First-principles data

At the r2SCAN level, NiCu2Al3 (P4/mmm) shows an elastic constant (C11) of 190 GPa, an elastic constant (C12) of 129 GPa, an elastic constant (C13) of 134 GPa, an elastic constant (C33) of 181 GPa, an elastic constant (C44) of 122 GPa and an elastic constant (C66) of 113 GPa.
According to r2SCAN, TaCoNiRu (Pmmm, orthorhombic) has an elastic constant (C44) of 155 GPa, an elastic constant (C55) of 173 GPa and an elastic constant (C66) of 158 GPa.